Simulation summary

hybrid DFT (HSE06) run on Hf4C3N (P4/mmm), (110) surface, 6.9 Å film finished: calculated band gap Eg = 0.00 eV